Calculated properties

Q: What does r²SCAN+U give for Na₂NiO₂ [Cmc2₁, orthorhombic] (at a temperature of 300 K)?
A: The median MFP of heat-carrying phonons is 15 nm, the median group speed of heat-conducting phonon modes is 3.8 km s⁻¹ and the median relaxation time of heat-carrying phonons is 3.2 ps.

Q: What does r²SCAN+U give for MoO₅P [Cc, monoclinic] (at a temperature of 300 K)?
A: The median group velocity vg of the heat carriers in the direction of maximum thermal conductivity is 3.0 km s⁻¹ and the median relaxation time of heat-carrying phonons along the highest-κ direction is 12 ps.

Q: What does HSE06+SOC give for electron transport in perovskite F₃KMg [Pm-3m, cubic]?
A: The thermoelectric power at 900 K and a carrier density of 1e+18 cm⁻³ is -551 uV/K, the thermoelectric power at 900 K and a carrier density of 1e+19 cm⁻³ is -354 uV/K and the thermoelectric power at 900 K and a carrier density of 1e+20 cm⁻³ is -169 uV/K.

Task: estimate the r2SCAN result for Ag3AuF8 [C222] (remark: has imaginary modes; may be too low, without LO-TO splitting).
Answer: phonon cut-off frequency ν_max 599 cm^-1

Task: estimate the r²SCAN+SOC result for Al₂Fe₃Si₄ [Cmcm, orthorhombic] (remark: The undoped crystal's own electrons and holes change the coefficient by 10 μV/K or more up to 10²¹ per cm³ at 300 K, up to 10²¹ at 600 K and up to 10²¹ at 900 K, and the second set's often at heavier doping and lower temperature too. Those values hang on the overlap, and on giving electrons and holes the same relaxation time).
Answer: undoped Seebeck coefficient at 300 K in the density-of-states scattering model -4 uV/K, undoped Seebeck coefficient at 600 K in the density-of-states scattering model 3 uV/K and undoped Seebeck coefficient at 900 K in the density-of-states scattering model 12 uV/K

Task: estimate the r2SCAN result for CaGe₂O₆Zn [C2/c, monoclinic].
Answer: one-dimensional rms displacement of Ca atoms at 298 K 0.088 Å, one-dimensional rms displacement of Zn atoms at 298 K 0.091 Å, one-dimensional rms displacement of Ge atoms at 298 K 0.074 Å and one-dimensional rms displacement of O atoms at 298 K 0.097 Å

Q: What does r²SCAN+SOC give for hole transport in CaF₇Nb [P2₁/m, monoclinic]?
A: The thermoelectric power at 900 K and a carrier density of 1e+18 cm⁻³ is 829 uV/K, the thermoelectric power at 900 K and a carrier density of 1e+19 cm⁻³ is 630 uV/K, the thermoelectric power at 900 K and a carrier density of 1e+20 cm⁻³ is 432 uV/K and the thermoelectric power at 900 K and a carrier density of 1e+21 cm⁻³ is 236 uV/K.

Q: What does r²SCAN+U give for NiO₄V [C2/m, monoclinic] (at a temperature of 600 K)?
A: The median group velocity vg of the heat carriers in the direction of maximum thermal conductivity is 3.2 km s⁻¹ and the median relaxation time of heat-carrying phonons along the highest-κ direction is 3.5 ps.

Q: What does HSE06+SOC give for CuIn₅S₄Se₄ [P-42m, tetragonal]?
A: The undoped Seebeck coefficient at 900 K in the density-of-states scattering model is -686 uV/K.

Q: What does r²SCAN+rVV10 and r²SCAN give for Ba4Sb2O [I4mm]?
A: The frequency of the strongest IR mode is 216 cm^-1, the highest infrared intensity among the vibrational modes is 1420 km/mol, the total IR intensity is 3039 km/mol and the maximum polar-mode LO frequency ωLO is 260 cm^-1.

Task: estimate the r2SCAN result for PdGeF6 [R-3] (at 300 K).
Answer: phonon frequency below which 50% of the heat is carried for a grain size of 100 nm 58 cm^-1 and phonon frequency below which 90% of the heat is carried for a grain size of 100 nm 132 cm^-1

Q: What does r2SCAN give for AgInS₂ [R-3m, rhombohedral] (at a temperature of 300 K)?
A: The lattice thermal conductivity along the a axis is 3.8 W m-1 K-1, the κph ∥ b is 3.8 W m-1 K-1 and the lattice thermal conductivity along the c axis is 4.6 W m-1 K-1.

Q: What does r²SCAN+SOC give for ZrSe2S [P21/m] (remark: The undoped crystal's own electrons and holes change the coefficient by 10 μV/K or more up to 10¹⁸ per cm³ at 600 K and up to 10¹⁹ at 900 K, and the second set's often at heavier doping and lower temperature too. Those values, of which some even have their sign reversed, hang on the gap, and on giving electrons and holes the same relaxation time. r2SCAN usually makes a gap too narrow. HSE06 gives these bands a gap of 1.25 eV)?
A: The intrinsic σ/τ along the most conductive axis at 600 K is 0.034 ×10¹⁸ per Ω m s, the intrinsic σ/τ along the most conductive axis at 900 K is 0.74 ×10¹⁸ per Ω m s, the undoped electrical conductivity over relaxation time along the second principal axis at 600 K is 0.0061 ×10¹⁸ per Ω m s, the undoped electrical conductivity over relaxation time along the second principal axis at 900 K is 0.13 ×10¹⁸ per Ω m s, the undoped σ/τ along the least conducting axis at 600 K is 0.00097 ×10¹⁸ per Ω m s and the undoped σ/τ along the least conducting axis at 900 K is 0.015 ×10¹⁸ per Ω m s.

Task: estimate the r2SCAN result for Nb₄RuTa₄ [I4/mmm, tetragonal].
Answer: unscreened plasma energy ħω_pl 5.6 eV, square root of the mean-square Fermi velocity 0.46 ×10⁶ m/s, logarithmic average phonon frequency ω_log 14 meV, coupling-weighted RMS phonon energy 18 meV, EPC constant λ × second moment of the phonon energy ⟨ω²⟩ 250 meV² and λ-weighted median phonon energy 17 meV

Q: What does r²SCAN+SOC give for F₄Pt [Fdd2, orthorhombic] (remark: The undoped crystal's own electrons and holes change the coefficient by 10 μV/K or more up to 10¹⁸ per cm³ at 900 K, and the second set's often at heavier doping and lower temperature too. Those values hang on the gap, and on giving electrons and holes the same relaxation time. r2SCAN usually makes a gap too narrow. HSE06 gives these bands a gap of 3.33 eV; The holes are so heavy that they may hop rather than move in bands, which the calculation assumes)?
A: The carrier concentration n = p in the undoped material at 900 K is 7.7e+16 per cm³.

Q: What does r2SCAN give for Cu₂MgSe₄Si [Pmn2₁, orthorhombic]?
A: The average on-site force constant of Cu is 62 N/m, the average on-site force constant of Mg is 88 N/m, the average on-site force constant of Si is 229 N/m and the average on-site force constant of Se is 144 N/m.

Q: What does HSE06+SOC give for 1T-S₂Ti?
A: The intrinsic σ/τ along the a axis at 300 K is 7.7e-05 ×10¹⁸ per Ω m s, the intrinsic σ/τ along the a axis at 600 K is 0.059 ×10¹⁸ per Ω m s, the intrinsic σ/τ along the a axis at 900 K is 0.71 ×10¹⁸ per Ω m s, the σc/τ (undoped, 300 K) is 1.1e-05 ×10¹⁸ per Ω m s, the σc/τ (undoped, 600 K) is 0.011 ×10¹⁸ per Ω m s and the σc/τ (undoped, 900 K) is 0.17 ×10¹⁸ per Ω m s.

Q: What does r²SCAN and r²SCAN+rVV10 give for elpasolite AgBiCl₆Cs₂?
A: The electronic dielectric constant is 3.88, the ionic permittivity is 6.21, the index of refraction (n) is 1.97, the Δn is 0.000, the electronic zero-frequency reflectivity R(0) is 0.107 and the electronic polarizability αe is 36.0 Å³ per formula unit.

Task: estimate the r²SCAN+rVV10 result for Ag₂CdS₂Se₂Sn [C2, monoclinic].
Answer: E_form -0.41 eV per atom

Q: What does r2SCAN give for the inner-shell 1s electrons of C atoms in CV₂ [P-3m1, trigonal] (reference: graphite, in space group 194)?
A: The core-level binding energy referenced to the Fermi level is 282.22 eV, the core-electron binding energy shift (ΔCEBE) is -2.18 eV, the initial-state BE shift is -1.05 eV and the relaxation contribution to the binding energy shift is -1.13 eV.

Q: What does r²SCAN and HSE06 give for double perovskite Ba₂LuO₆Ru?
A: The static dielectric constant is 25.0.

Q: What does r²SCAN+SOC give for electron transport in AuLaSTe [R-3m, rhombohedral] (remark: The undoped crystal's own electrons and holes change the coefficient by 10 μV/K or more up to 10¹⁹ per cm³ at 300 K, up to 10¹⁹ at 600 K and up to 10¹⁹ at 900 K, and the second set's often at heavier doping and lower temperature too. Those values hang on the gap, and on giving electrons and holes the same relaxation time. r2SCAN can close a real gap)?
A: The thermoelectric power at 300 K and a carrier density of 1e+18 cm⁻³ is -41 uV/K, the thermoelectric power at 300 K and a carrier density of 1e+19 cm⁻³ is -90 uV/K and the thermoelectric power at 300 K and a carrier density of 1e+20 cm⁻³ is -22 uV/K.

Q: What does r2SCAN give for Co₂HfSi₂ [I4/mmm, tetragonal]?
A: The phonon cut-off frequency ν_max is 534 cm^-1, the first moment of the normalized phonon density of states is 277 cm^-1, the Debye temperature θD from the average phonon frequency is 531 K, the maximum phonon gap is 77 cm^-1, the energy of zero-point lattice vibrations is 51.5 meV per atom and the specific heat at constant volume at 298 K is 0.299 J/g·K.

Q: What does r2SCAN give for Ca2Ru2O7 [Ima2]?
A: The one-dimensional rms displacement of Ca atoms at 0 K is 0.054 Å, the one-dimensional rms displacement of Ru atoms at 0 K is 0.030 Å and the one-dimensional rms displacement of O atoms at 0 K is 0.058 Å.

Q: What does r2SCAN give for C₆Cd₂N₆Ru [P-31m, trigonal]?
A: The vibrational Helmholtz energy A_vib at 50 K is 100 meV per atom, the vibrational Helmholtz energy A_vib at 100 K is 98 meV per atom, the vibrational Helmholtz energy A_vib at 200 K is 87 meV per atom, the vibrational Helmholtz energy A_vib at 298 K is 70 meV per atom, the vibrational Helmholtz energy A_vib at 600 K is -18 meV per atom and the vibrational Helmholtz energy A_vib at 1000 K is -185 meV per atom.

Q: What does r2SCAN give for LaPd [Cmcm, orthorhombic]?
A: The temperature coefficient of resistance (TCR) at 300 K is 0.34 % per K, the ρ(77 K) is 5.1 micro-ohm cm, the lowest 8 nm nanowire resistivity among the three axes at 300 K is 27 micro-ohm cm, the current-weighted electron mean free path at 300 K is 5.6 nm, the Drude relaxation time at 300 K is 9.1 fs and the electronic contribution to the thermal conductivity at 300 K (Wiedemann–Franz law) is 32 W m-1 K-1.

Task: estimate the r²SCAN+rVV10 result for B2 BrCs.
Answer: one-dimensional rms displacement of Cs atoms at 0 K 0.050 Å and one-dimensional rms displacement of Br atoms at 0 K 0.055 Å

Task: estimate the r²SCAN+rVV10 result for Ga₂S₂Te [Cc, monoclinic] (at a temperature of 300 K).
Answer: median MFP of heat-carrying phonons 82 nm, median group speed of heat-conducting phonon modes 2.0 km s⁻¹ and median relaxation time of heat-carrying phonons 39 ps

Q: What does r²SCAN+U give for ZnCrF6 [R-3]?
A: The average on-site force constant of Zn is 156 N/m, the average on-site force constant of Cr is 583 N/m and the average on-site force constant of F is 136 N/m.

Task: estimate the r2SCAN result for Cu₂P₂Th [P-3m1, trigonal].
Answer: phonon cut-off frequency ν_max 339 cm^-1, first moment of the normalized phonon density of states 183 cm^-1, Debye temperature θD from the average phonon frequency 350 K, maximum phonon gap 91 cm^-1, energy of zero-point lattice vibrations 34.0 meV per atom and specific heat at constant volume at 298 K 0.274 J/g·K

Q: What does r²SCAN+SOC give for electron transport in K₂CdCr₂O₈·2H₂O [P-1, triclinic]?
A: The thermoelectric power at 300 K and a carrier density of 1e+18 cm⁻³ is -710 uV/K, the thermoelectric power at 300 K and a carrier density of 1e+19 cm⁻³ is -511 uV/K, the thermoelectric power at 300 K and a carrier density of 1e+20 cm⁻³ is -314 uV/K and the thermoelectric power at 300 K and a carrier density of 1e+21 cm⁻³ is -124 uV/K.

Task: estimate the r²SCAN+rVV10 result for alpha-Cl₂Mg [R-3m, rhombohedral] (at a temperature of 300 K).
Answer: lattice thermal conductivity along the a axis 10 W m-1 K-1, κph ∥ b 10 W m-1 K-1 and lattice thermal conductivity along the c axis 1.4 W m-1 K-1